First-principles data

1. low-density non-crystalline InGaZnO4 (mass density 4.75 g/cm³), O atom (neighbours Ga at 1.86 Å (which has 4 O), Zn at 2.00 Å (3 O), Zn at 2.06 Å (4 O), In at 2.32 Å (6 O)), defect-free, quenched sample 8: HSE06 ΔSCF on r2SCAN geometries (remark: not checked against measurements; a learned potential made the glass) O 1s binding energy relative to the average for oxygen in the defect-free film -0.15 eV